Computed values

one Cu atom on free-standing monolayer 1H-WS2 with two neighbouring S vacancies in the upper face by rev-vdW-DF2 on r2SCAN+rVV10 geometries (remark: not checked against measurements) → barrier to pass through the sheet from where it lands (from above) 4.27 eV, barrier to pass through the sheet from where it lands (from below) 3.04 eV
a-InGaZnO4 (low density, 4.75 g/cc), O atom (bonded to 1 In, 1 Ga and 1 Zn; 2.88 Å from the defect) at interstitial H (charge -1; as a hydroxyl; nearest metals Zn at 2.5 Å, Zn at 2.5 Å, Zn at 3.2 Å, Ga at 3.6 Å and In at 3.6 Å) by r²SCAN (remark: not checked against measurements; a learned potential made the glass; metals trap two of the electrons, and in HSE06 such forms are almost never as stable as charge +1; without the cell's charged background, about 0.2 eV higher per unit of positive charge; with the core hole its sign may differ) → initial-state O 1s binding-energy shift (relative to its element's mean in the defect-free film) -0.44 eV, initial-state O 1s binding-energy shift (relative to the same atom without the defect) -0.10 eV
As vacancy close to the interface between Al2O3 and the cation-terminated (001) surface of In0.5Ga0.5As, 4.8 Å into the In0.5Ga0.5As from interface 2, the lower cation-terminated (001) face of In0.5Ga0.5As against Al2O3, at a site bonded to 2 Ga + 2 In, Fermi level at the VBM of In0.5Ga0.5As, against grey As by HISS (remark: one site in one model; the defect moves or rebonds away from this site; not converged with the cell's size; not checked against measurements) → formation energy (charge -3) 6.83 eV
OH-terminated α-cristobalite SiO2(101) with 4.9 single Si-OH groups per nm², band of the Si-O stretch of OH bonded to Si (mixed with the bend of OH bonded to Si; motion of the slab's own bonds; 4 modes per cell) at the reacting site before the step O-H* + InMe3 → O-InMe2* + CH4, 1.6 nm² surface cell by r2SCAN+rVV10 (remark: such values missed their lab check in r2SCAN+rVV10) → harmonic wavenumber of the band's lowest mode 891 cm-1, harmonic wavenumber of the band's highest mode 952 cm-1